First-principles data

When NaLa2TlSe3S (C2/m, monoclinic) (C2/m-ordered, unlike-pair fraction 42%) is calculated with HSE06, the ΔE vs. Pm order is 5.616 meV per atom.
When Ba2Zn2Se3S (C2/m, monoclinic) is calculated with r2SCAN0 (remark: doubtful: it includes the strain energy of another functional's geometry), the ΔE vs. Pm order is 0.822 meV per atom.